Simulation summary

formula & space group & method & volume [Å³ per atom] \\
\hline
GaHoPt & Pnma & DFT (r2SCAN) & 19.1 \\
Ga5O12Sc3 & Ia-3d & r²SCANh & 10.6 \\